DFT results

formula & case & theory & remark & E(TS) − E(adsorbed reactants) [eV] & transition state energy ETS referenced to the non-interacting reactants [eV] & transition-state energy relative to the adsorbed products [eV] & overall energy barrier including desorption (largest rise from any state to a subsequent one) [eV] \\
\hline
α-cristobalite SiO₂(101) surface with 4.9 single silanol groups/nm² & reaction O-H* + Ti(OtBu)4 → O-Ti(OtBu)3* + tBuOH (first ligand exchange), simulation cell of area 1.63 nm² & r²SCAN+rVV10 & this method missed its lab check on barriers & 0.45 & -0.88 & 0.17 & 0.45 \\